Calculated properties

Calculations on a pair made of gallium at a substitutional site and a vacancy in Si (charge -1, spin 1, about C3v symmetry, nucleus: Si with 4 Si at 2.36 to 2.37 Å, 3.98 Å from the atom with the most spin, mean of 3 alike) with PBEsol on HSE06 geometries yield an atomic spin population (Voronoi partitioning) of 0.025 electrons.

With PBEsol on HSE06 geometries, we obtain for interstitial Fe in 4H-SiC (P63mc) (4H polytype, charge 0, spin 1, about C3v symmetry, nucleus: Si with 4 C at 1.85 to 2.05 Å and 1 Fe at 2.21 Å, 2.21 Å from the atom with the most spin, mean of 3 alike) an atomic spin population (Voronoi partitioning) of 0.022 electrons.

With DD-PBE0 on HSE06 geometries, we obtain for a pair made of arsenic replacing silicon and the fluorine interstitial in α-quartz SiO$_{2}$ (charge -1, spin 1/2, about C1 symmetry, nucleus: Si with 4 O at 1.60 to 1.63 Å, 3.07 Å from the atom with the most spin) (remark: this charge is never the stable one) an atomic spin population (Voronoi partitioning) of 0.005 electrons.

Calculations on interstitial N next to interstitial N in monoclinic HfO2 (P21/c) (charge +1, spin 1/2, about C1 symmetry, nucleus: Hf with 7 O at 2.08 to 2.30 Å and 1 N at 2.39 Å, 3.27 Å from the atom with the most spin) with PBEsol on HSE06 geometries (remark: this charge is never the stable one) yield an atomic spin population (Voronoi partitioning) of 0.023 electrons.